Computed values

At the DFT-r2SCAN level, hexagonal LaZn2 in P6/mmm shows an interband part of Im ε(ω) at a photon energy of 0.5 eV of 47, an interband part of Im ε(ω) at a photon energy of 0.75 eV of 37, an interband part of Im ε(ω) at a photon energy of 1 eV of 35, an interband part of Im ε(ω) at a photon energy of 1.25 eV of 37, an interband part of Im ε(ω) at a photon energy of 1.5 eV of 25 and an interband part of Im ε(ω) at a photon energy of 2 eV of 16.
According to DFT-r2SCAN, orthorhombic Ru5ZnAl6 in Immm has an absorption cross section per unit volume of a small sphere in water from 400 to 700 nm of 17 μm²/μm³ and an absorption cross section per unit volume of a small sphere in water from 700 to 1350 nm of 6.6 μm²/μm³.
According to r2SCAN+rVV10, triclinic C14H17N3O4 in P-1 has a cell volume per atom of 8.8 Å3/atom.
At the DFT-r2SCAN level, rhombohedral Sc3Ni7Zn2 in R-3m shows an unscreened Drude plasma energy of 2.82 eV, a minimum principal-axis bare plasma energy ħω_p,min of 2.45 eV, a lowest plasmon frequency of 12.74 eV, a localized surface plasmon resonance quality factor −ε_1/ε_2 at 633 nm of 0.68, a fraction of incident sunlight absorbed by an opaque specimen of 34 % and a VLT (10 nm film) of 26 %.
According to r2SCAN+U, monoclinic ZnNiGaO4 in C2/c has a ⟨q_Bader⟩(Zn) of 1.35 e, a ⟨q_Bader⟩(Ni) of 1.46 e, a ⟨q_Bader⟩(Ga) of 1.99 e and a ⟨q_Bader⟩(O) of -1.20 e.
At the DFT-r2SCAN level, monoclinic Ag5Au6Zn in C2/m shows a formation energy per atom of -0.07 eV/atom.
According to r2SCAN+rVV10, orthorhombic RbSb in P212121 has a ⟨q_Bader⟩(Rb) of 0.74 e and a ⟨q_Bader⟩(Sb) of -0.74 e.
According to r2SCAN+rVV10, hexagonal Rb3K3Se4S2 in P-62m has a CBM effective mass of 0.41 m_0.
At the r2SCAN+rVV10 level, hexagonal NbTe2 in P63/mmc shows a d(log moment)/d(log volume) of 1.91 and a hydrostatic bulk modulus of 27.1 GPa.
At the r2SCAN+SOC level, C18H15N3O in P21 shows a valence-band spin splitting Δ_v of 0.00 meV and a CB spin splitting of 0.00 meV.
At the DFT-r2SCAN level, orthorhombic CrAu6Ga in Fmmm shows a shortest Au–Ga distance of 2.78 Å, a shortest Cr–Au distance of 2.78 Å and a distance between nearest gold atoms of 2.85 Å.
According to r2SCAN+U, triclinic KCr2SnO8 in P1 has an electron DOS effective mass of 12 m_0, a N_C (300 K) of 1.1e+21 cm^-3, an energy separation to the next conduction band of the same spin of 0.01 eV, a m_h* of 21 m_0, a valence-band density-of-states effective mass of 14 m_0 and a hole effective density of states (Nv) at 300 K of 1.3e+21 cm^-3.